First-principles data

With HSE06, we obtain for a Zr-for-Al substitution neighboring a S-for-N substitution in wurtzite AlN (charge +1, spin 1/2, about Cs symmetry, nucleus: Al with 4 N at 1.86 to 1.96 Å, 2.84 Å from the atom with the most spin) (remark: the isotropic part lacks core polarization) an isotropic ²⁷Al hyperfine coupling a of 18.2 MHz and an axial ²⁷Al hyperfine coupling b (A∥ = a + 2b) of 0.43 MHz.

With DD-PBE0 on HSE06 geometries, we obtain for a missing Al atom neighboring a Hf-for-Al substitution in theta-Al2O3 (charge 0, spin 1, on the Al site with 4 O at a mean 1.77 Å and the Al site with 4 O at a mean 1.77 Å, about Cs symmetry, nucleus: Al with 4 O at 1.75 to 1.79 Å, 3.19 Å from the atom with the most spin, mean of 2 alike) (remark: the ground state is unsure; the isotropic part lacks core polarization) an isotropic ²⁷Al hyperfine coupling a of -1.55 MHz and an axial ²⁷Al hyperfine coupling b (A∥ = a + 2b) of 0.32 MHz.